Simulation summary

With ωB97M-V//ωB97X-D3(BJ), we obtain for gaseous Ru(acac)2(cod) (name: bis(acetylacetonato)(1,5-cyclooctadiene)ruthenium) a change in the cation's energy on relaxing from the neutral's geometry of -0.44 eV.